Al3CNi9 (space group P4/mmm), -1.2% biaxial strain in the (001) plane; PBE; strain energy Es: 2.574 meV atom⁻¹; mean in-plane stress σ∥ (positive = tensile): -3.021 GPa